Formula, Case, Theory, Remark, Thermodynamic threshold (T = 0 K) [eV]
the gas-phase dissociative ionization e⁻ + Hdmamp → (CH3)2NCH2C(CH3)2⁺ (rearranged) + OH + 2 e⁻, parent molecule: 1-dimethylamino-2-methyl-2-propanol, PBE0-D3(BJ)//ωB97X-D3(BJ), -, 9.33
dissociative electron attachment to gas-phase MoO2Br2 yielding Br⁻ and MoO2Br, -, B2GP-PLYP-D3(BJ)//ωB97X-D3(BJ), not checked against measurements, 0.58